{"formula": "Sb₃GaPAs₃", "sg": "#8", "xc": "DFT-PBEsol", "mean distance d_avg of the 4 nearest atoms from the Sb site [Å]": 2.781}
{"formula": "Ga5AlN3Sb3", "sg": "Cm", "xc": "DFT-PBEsol", "mean distance d_avg of the 4 nearest atoms from the Sb site [Å]": 2.946}
{"formula": "CsSbF4", "sg": "C2", "xc": "DFT (r2SCAN)", "mean distance d_avg of the 4 nearest atoms from the Sb site [Å]": 2.010}
{"formula": "Be2Si2SbAs3", "sg": "C2", "xc": "hybrid DFT (HSE06)", "mean distance d_avg of the 4 nearest atoms from the Sb site [Å]": 2.472}